DFT (r2SCAN) gives LaFe8Si5 (I4/mcm) a formation energy from the elements of -0.32 eV atom⁻¹. DFT (r2SCAN) gives Bi4V2O11 (P21) a formation energy from the elements of -1.83 eV atom⁻¹.